Computed values

r2SCAN+U predicts that Ca3LaV4O12 (space group Pm, monoclinic) has a K0 of 191 GPa.

r2SCAN+rVV10 gives C8H12CdN8O4 (space group P21/c, monoclinic) a K0 of 24 GPa.

r²SCAN gives Sn8O5(PO4)2 (space group C2/m, monoclinic) a K0 of 29 GPa.

r²SCAN predicts that SrAu3Sn2 (space group C2/m) has a K0 of 71 GPa.